Simulation summary

Crystal & Symmetry & Case & Method & Result \\
\hline
tetragonal Al$_{2}$Cu$_{2}$IrPtTi$_{2}$ & No. 115 & $\mathrm{Pb_{Al}}$, 1 out of 8 & HSE & mean density of states in a window of roughly ±0.4 eV centred on E$_{F}$ 0.379 states/eV per atom \\
Ta3NbNi4Si4 & Pm & - & GGA-PBEsol & mean density of states in a window of roughly ±0.4 eV centred on E$_{F}$ 0.574 states/eV per atom; Voigt–Reuss–Hill shear modulus 104.7 GPa; aggregate Young's modulus Y (VRH) 273.3 GPa; highest Γ-point phonon frequency of the simulation cell 431.1 1/cm; energy relative to the composition-weighted average of NbNiSi and TaNiSi in their Pnma forms -0.760 meV per atom; ν$_{VRH}$ 0.305 \\
orthorhombic intermetallic La$_{3}$Pd & No. 63 & - & HISS & mean density of states in a window of roughly ±0.4 eV centred on E$_{F}$ 1.077 states/eV per atom \\
HfTaSi2C4 & P3m1 & N substituting for C (next to 3 Hf and 1 Ta), 25% N & HSE & mean density of states in a window of roughly ±0.4 eV centred on E$_{F}$ 0.189 states/eV per atom \\